Simulation summary

* monoclinic O₂Zr (P2₁/c, monoclinic), Ir_Zr defect, charge +1, spin 1, about C1 symmetry, nucleus: Zr with 7 O at 2.04 to 2.39 Å, 3.37 Å from the atom with the most spin: r2SCAN on HSE06 geometries (remark: not checked against measurements; the ground state is unsure) quadrupole coupling eQVzz/h of ⁹¹Zr -28.4 MHz
* ordered Hf₀.₅Zr₀.₅O₂ (Pc, monoclinic), (Al_Hf–Al_Hf) defect complex, polar orthorhombic phase, Hf and Zr in alternate (001) planes, charge -1, spin 1/2, about C1 symmetry, nucleus: Zr with 7 O at 2.05 to 2.35 Å, 3.52 Å from the atom with the most spin: PBEsol on HSE06 geometries (remark: this charge is never the stable one) quadrupole coupling eQVzz/h of ⁹¹Zr -26.9 MHz, net spin on the atom (in its Voronoi cell) 0.000 electrons
* zircon-type O₄SiZr, V_O defect, charge +1, spin 1/2, about Cs symmetry, nucleus: Zr with 7 O at 2.03 to 2.27 Å, 3.78 Å from the atom with the most spin: DFT-HSE06 (remark: this charge is never the stable one) quadrupole coupling eQVzz/h of ⁹¹Zr -53.9 MHz, field-gradient asymmetry η 0.24, net spin on the atom (in its Voronoi cell) 0.073 electrons, net s spin on the atom (in its PAW sphere) 0.004 electrons, net p spin on the atom (in its PAW sphere) 0.002 electrons, net d spin on the atom (in its PAW sphere) 0.018 electrons
* baddeleyite-type HfO₂, (Sn_Hf–Zr_Hf) defect complex, charge -1, spin 1/2, about C1 symmetry, nucleus: Zr with 7 O at 2.02 to 2.27 Å, part of the defect, 3.87 Å from the atom with the most spin: PBEsol on HSE06 geometries (remark: this charge is never the stable one) quadrupole coupling eQVzz/h of ⁹¹Zr -26.4 MHz, net spin on the atom (in its Voronoi cell) 0.022 electrons